Simulation summary

Pd4Au3Ga [P4/mmm, no. 123]
functional: r²SCAN+rVV10
current spin polarisation (positive for majority spin): 0.00 %
vF (rms): 8.94 10⁵ m/s
smallest unscreened plasma frequency for any polarisation direction: 5.77 eV
resistivity–mean free path product: 12.3 10⁻¹⁶ Ω m²
ρ0λ along the optimal transport axis: 10.5 10⁻¹⁶ Ω m²
ρ0λ along the worst transport axis: 13.5 10⁻¹⁶ Ω m²

CaYZn4 [Immm, no. 71]
functional: r2SCAN meta-GGA
current spin polarisation (positive for majority spin): 0.00 %
smallest unscreened plasma frequency for any polarisation direction: 4.18 eV
maximum directional plasma frequency ωp,max: 5.06 eV
resistivity–mean free path product: 14.5 10⁻¹⁶ Ω m²
ρ0λ along the optimal transport axis: 12.4 10⁻¹⁶ Ω m²
ρ0λ along the worst transport axis: 18.3 10⁻¹⁶ Ω m²

C15 HfNi2
functional: r2SCAN meta-GGA
current spin polarisation (positive for majority spin): 0.00 %
smallest unscreened plasma frequency for any polarisation direction: 3.12 eV
maximum directional plasma frequency ωp,max: 3.12 eV
resistivity–mean free path product: 15.6 10⁻¹⁶ Ω m²
ρ0λ along the optimal transport axis: 15.6 10⁻¹⁶ Ω m²
ρ0λ along the worst transport axis: 15.6 10⁻¹⁶ Ω m²

Ga2SnBi2 [I4/mmm, no. 139]
functional: r²SCAN+rVV10
current spin polarisation (positive for majority spin): 0.00 %
vF (rms): 11.56 10⁵ m/s
smallest unscreened plasma frequency for any polarisation direction: 7.07 eV
resistivity–mean free path product: 10.2 10⁻¹⁶ Ω m²
ρ0λ along the optimal transport axis: 9.5 10⁻¹⁶ Ω m²
ρ0λ along the worst transport axis: 12.2 10⁻¹⁶ Ω m²